We ran harmonic transition-state theory on rev-vdW-DF2 on the reaction RhCl(PF3)2* + Al(CH3)2* → Al(CH3)2Cl* + Rh(PF3)2* on Rh(211) (remark: this method missed its lab check on barriers; the barrier may be far too high, as the path may not begin at the reactant's lowest pose; only an estimate, as no saddle converged) and found that its log10 of the reverse rate coefficient in s⁻¹ per surface site at 300 °C, for unit coverages of the reacting species is 4.1.